r²SCAN predicts that LiGaSiS4 in I-4 has a mean atomic volume of 21.3 Å³ per atom. GGA-PBE predicts that L10 CrPt in P4/mmm has a theoretical E_gap of 0.00 eV. r²SCAN gives ZrNi2Be3 in P6/mmm a maximum on-site magnetic moment of 0.09 μB, a μ_0M_s of 0.06 T, a modulus of the electron spin polarization P(EF) of 17 % and an energy change from FM to the most stable non-FM ordering of 1.6 meV per magnetic atom. r²SCAN predicts that YRhIr2B2 in Cmmm has a bulk modulus B of 249 GPa. HSE gives K3LuI6 in C2 a theoretical direct band gap of 4.85 eV. r²SCAN+U gives ZnMnO2 in P41212 a mean atomic volume of 13.1 Å³ per atom. r²SCAN predicts that CsWNF4 in P4cc has a theoretical density of 4.99 g/cm³ and a cohesion energy of 4.92 eV/atom. r²SCAN+rVV10 predicts that TaNbB2O8 in I-4m2 has a modulus of rigidity (G) of 167 GPa and an elastic modulus (E) of 422 GPa. HSE gives Na2AuBi in Cmcm a theoretical E_gap of 0.66 eV. r²SCAN+rVV10 predicts that Zr2TiI6 in P-1 has a mean atomic volume of 33.7 Å³ per atom. r²SCAN predicts that RbScSiO4 in P31c has a r2SCAN electronic dielectric constant of 2.63. r²SCAN+U predicts that BaMnFe4O8 in P-62m has a mean atomic volume of 13.2 Å³ per atom. Measurements on LiHoF4 (scheelite, I41/a) find a saturation moment per atom of 1.16 μB (4.2 K). r²SCAN+rVV10 predicts that LiHoF4 in Cmmm (remark: 4f moments left out) has a magnetic moment of 0.00 μ_B/atom. r²SCAN predicts that NaAgMoO4 in C2/m has a mean atomic volume of 14.8 Å³ per atom. PBE+U gives Co2O3 in C2/m an enthalpy of formation of -1.10 eV/atom. HSEsol predicts that Cs2Sb3 in Fmmm has a mean atomic volume of 47.4 Å³ per atom. r²SCAN+rVV10 predicts that Na2PdSe2 in P21/c has a mean atomic volume of 20.4 Å³ per atom. r²SCAN predicts that SrNBr in C2/m has an enthalpy of formation of -1.44 eV/atom. r²SCAN predicts that V3Al in I4/m has a theoretical density of 5.24 g/cm³ and a cohesion energy of 4.65 eV/atom. r²SCAN gives NaLaTi2O6 in R32 a magnetic moment of 0.00 μ_B/atom. HSE gives K3B6O10Cl in R3m a theoretical direct band gap of 6.93 eV. r²SCAN predicts that CrOs2Be in Fm-3m has an enthalpy of formation of 0.00 eV/atom. r²SCAN predicts that GdRh5H4 in Cccm has a theoretical E_gap of 0.00 eV. a learned potential, which relaxed it where DFT didn't predicts that SrC2O2N2 in P1 has a MLIP-optimized volume of 11.97 Å³ per atom and an energy of formation from structural optimisation using only a machine-learning force field of -1.295 eV/atom. r²SCAN gives MgPdHg in P-3m1 a bulk modulus B of 95 GPa. Measurements on Ti5Si3 (P63/mcm) find a density of 4.32 g/cm³ (hexagonal, theoretical density). GGA-PBE predicts that Ti5Si3 in P63/mcm has a theoretical density of 4.34 g/cm³, an E_hull (compound itself excluded from the hull) of -37 meV per atom, a cohesion energy of 5.78 eV/atom and a DOS(EF) of 0.55 per eV per atom. r²SCAN predicts that BaSi(BO3)2 in R-3 has a r2SCAN electronic dielectric constant of 2.99. r²SCAN gives LiGaSiO4 in Fdd2 a magnetic moment of 0.00 μ_B/atom. r²SCAN+rVV10 predicts that Ag3Au5S4 in P1 has a theoretical density of 9.59 g/cm³, an E_hull (compound itself excluded from the hull) of 1 meV per atom and a cohesion energy of 3.51 eV/atom. r²SCAN+rVV10 predicts that KAgC2 in P4/mmm has a modulus of rigidity (G) of 16 GPa and an elastic modulus (E) of 42 GPa. GGA-PBE gives CaMg2N2 in P-3m1 a theoretical density of 2.89 g/cm³ and a cohesion energy of 3.88 eV/atom. r²SCAN predicts that Ca2Mn3Si5N10 in P1 has a mean atomic volume of 11.3 Å³ per atom.